Simulation summary

Calculations on orthorhombic Be2 N3 P1 (space group Cmc21, no. 36) (ε_[001] = +0.75%, uniaxial) with r²SCAN (remark: without LO-TO splitting) yield an ω_max(Γ) of 1023 cm^-1.
With optB88-vdW, we obtain for tetragonal vanadium nitride (V4N3) (space group I4/mmm, no. 139) (with the lattice vectors of Nb4N3) an electronic DOS in a window of about ±0.2 eV centered on the Fermi energy of 1.073 states/eV per atom.
With r²SCAN, we obtain for cubic ordered Zr0.75Ti0.25O2 (space group P-43m, no. 215) (-0.8% (001) biaxial strain) a wavenumber of the lowest-lying optical phonon at the Brillouin zone centre (negative if imaginary) of 139.9 cm^-1, an ε_∞ (isotropic average) of 5.327, a n_∞ (orientational average) of 2.308 and a Δn (n_e − n_o) of -0.005.
With AM05, we obtain for monoclinic Br1 C1 La1 N2 (space group P21/m, no. 11) an enthalpy of formation of -1.30 eV/atom.
Calculations on CsKNaAs (space group P-3m1) with r²SCAN (remark: doubtful) yield a reciprocal of the direction-averaged inverse hole effective mass of 1.100 m_0.
Calculations on rhombohedral yttrium tin carbide (Y2SnC) (space group R-3m, no. 166) with r²SCAN yield a V/N of 22.5 Å^3/atom.
Calculations on Sn5SSe3Te (space group R3m) with PBEsol yield a second-order elastic constant C44 of 50.66 GPa, a Poisson's ratio (Hill) of 0.258, a polycrystalline P-wave velocity of 3.960 km/s, a transverse sound velocity v_t of the polycrystalline aggregate of 2.263 km/s and an elastic Debye temperature θ_D of 250.7 K.
Calculations on monoclinic copper zinc indium selenide (Cu2ZnIn2Se5) (space group Cm, no. 8) with PBEsol yield an elastic Debye temperature θ_D of 236.2 K.